monoclinic HfO2 (P21/c), P on O's site, charge 0, spin 1/2, on the O site with 3 Hf at a mean 2.08 Å, about C1 symmetry, nucleus: O with 3 Hf at 2.06 to 2.15 Å, 3.12 Å from the atom with the most spin; r²SCAN on HSE06 geometries (remark: this charge is never the stable one; in a test radical the isotropic part was over 25% off the all-electron value); a_iso(¹⁷O) -10.4 MHz; ¹⁷O dipolar hyperfine coupling T (A∥ = a_iso + 2T) -3.36 MHz
β-Ga2O3 (C2/m), Co on Ga's site, charge +1, spin 1/2, on the Ga site with 6 O at a mean 2.00 Å, about Cs symmetry, nucleus: O with 3 Ga at 1.91 to 2.10 Å and 1 Co at 1.95 Å, 1.95 Å from the atom with the most spin, mean of 2 alike; DFT-HSE06; a_iso(¹⁷O) -0.10 MHz; ¹⁷O dipolar hyperfine coupling T (A∥ = a_iso + 2T) 5.45 MHz; ¹⁷O quadrupole coupling constant -4.18 MHz; electric field gradient asymmetry parameter 0.61; spin density integrated over the atom's Voronoi cell -0.031 electrons; spin-up minus spin-down p occupation in the atom's PAW sphere -0.029 electrons
alpha-quartz SiO2 (P3221), Mg on Si's site next to a vacancy of O, charge -1, spin 1/2, about C1 symmetry, nucleus: O with 2 Si at 1.61 Å, 1.61 Å from the atom with the most spin; DD-PBE0 on HSE06 geometries; a_iso(¹⁷O) -80.4 MHz; ¹⁷O dipolar hyperfine coupling T (A∥ = a_iso + 2T) -7.95 MHz; ¹⁷O quadrupole coupling constant -5.60 MHz; spin density integrated over the atom's Voronoi cell 0.053 electrons
monoclinic ZrO2 (P21/c), Zr interstitial (Zr_i), charge +1, spin 1/2, about C1 symmetry, nucleus: O with 4 Zr at 2.13 to 2.26 Å, 4.7 Å from the atom with the most spin; PBEsol on HSE06 geometries; a_iso(¹⁷O) -3.63 MHz; ¹⁷O dipolar hyperfine coupling T (A∥ = a_iso + 2T) -1.95 MHz; ¹⁷O quadrupole coupling constant -0.62 MHz; spin density integrated over the atom's Voronoi cell 0.015 electrons
InGaZnO4 (P2/m), Pt incorporated on the Ga sublattice (Pt_Ga), Ga and Zn ordered in rows, charge +2, spin 1/2, about C1 symmetry, nucleus: O with 1 Pt at 1.91 Å, 1 Ga at 1.93 Å and 1 Zn at 2.11 Å, 1.91 Å from the atom with the most spin; DD-PBE0 on HSE06 geometries; a_iso(¹⁷O) -33.0 MHz; ¹⁷O dipolar hyperfine coupling T (A∥ = a_iso + 2T) -22.7 MHz; ¹⁷O quadrupole coupling constant 9.93 MHz; spin density integrated over the atom's Voronoi cell 0.128 electrons
HfZrO4 (Pc), C incorporated on the O sublattice (C_O), polar orthorhombic phase, Hf and Zr in alternate (001) planes, charge +1, spin 1/2, on the O site with 2 Hf and 2 Zr at a mean 2.19 Å, about C1 symmetry, nucleus: O with 2 Zr at 2.04 to 2.18 Å and 1 Hf at 2.10 Å, 2.72 Å from the atom with the most spin; r²SCAN on HSE06 geometries (remark: this charge is never the stable one; in a test radical the isotropic part was over 25% off the all-electron value); a_iso(¹⁷O) -12.5 MHz; ¹⁷O dipolar hyperfine coupling T (A∥ = a_iso + 2T) -5.26 MHz
ZnO, In–vacancy defect pair (In_Zn–V_Zn), charge +1, spin 1, about Cs symmetry, nucleus: O with 3 Zn at 2.00 to 2.02 Å, with the most spin, mean of 2 alike; r²SCAN on HSE06 geometries (remark: in a test radical the isotropic part was over 25% off the all-electron value); a_iso(¹⁷O) -35.7 MHz; ¹⁷O dipolar hyperfine coupling T (A∥ = a_iso + 2T) -42.5 MHz
α-Al2O3, Si–H defect pair (Si_Al–H_i), charge +1, spin 1/2, about C1 symmetry, nucleus: O with 4 Al at 1.85 to 2.00 Å and 1 H at 2.03 Å, 2.03 Å from the atom with the most spin; DFT-HSE06 (remark: this charge is never the stable one); a_iso(¹⁷O) -41.0 MHz; ¹⁷O dipolar hyperfine coupling T (A∥ = a_iso + 2T) -9.96 MHz; ¹⁷O quadrupole coupling constant 2.26 MHz; electric field gradient asymmetry parameter 0.52; spin density integrated over the atom's Voronoi cell 0.054 electrons; l = 0 projected spin population in the atom's PAW sphere 0.005 electrons